DFT results

We ran rev-vdW-DF2 on CH3CH2OH* dissociation into CH3CHOH* + H* on the Ru(0001) surface at an acac coverage of 2.5 nm⁻² (1.59 nm² cell, acac: acetylacetonate) (remark: this method missed its lab check on clean surfaces' barriers; the clean surface's cell may differ in width) and found that its ΔΔE_TS (covered − clean, each vs. gas phase) is 0.21 eV.
When the reaction CH3CH2I* → CH3CHI* + H* on Ir(111) precovered with 1.9 (EtCp) per nm² (1.61 nm² cell) is calculated with rev-vdW-DF2 (remark: this method missed its lab check on clean surfaces' barriers; a reactant or product has no intact minimum; the clean surface's cell may differ in width), the ΔΔE_TS (covered − clean, each vs. gas phase) is 0.47 eV.
When MoO2F2(ads) → MoOF2(ads) + O(ads) on Mo(110) at a NH precoverage of 10.7 nm⁻² (1.12 nm² cell) is calculated with optB88-vdW//rev-vdW-DF2 (remark: the same calculation in rev-vdW-DF2 missed its lab check on clean surfaces' barriers; the barrier may be too high, as the path starts above the reactants' lowest state; the saddle has no imaginary mode on a rigid slab; the layer rearranges into a higher form than its reference, and a lower one may exist; the clean surface was searched harder than the layer; the saddle is mainly another motion than the bond's breaking), the ΔΔE_TS (covered − clean, each vs. gas phase) is 1.89 eV.